First-principles data

Ag3As11 (Cm), +2% biaxial strain in the (001) plane, other dimensions held by PBEsol (remark: doubtful: a label or description may not fit the structure that was computed) -> ⟨σ∥⟩ (tension positive) 1.809 GPa
Cu-Sn compound Cu3Sn (P6_3/mmc, No. 194), -2% biaxial strain in the (0001) plane by r2SCAN -> ⟨σ∥⟩ (tension positive) -3.211 GPa